crystal & space group & system & method & average DOS within approximately ±0.2 eV of the Fermi level [states/eV per atom] \\
\hline
Ti2In3 & P4/m & (100) surface, 10.1 Å film & LDA & 0.944 \\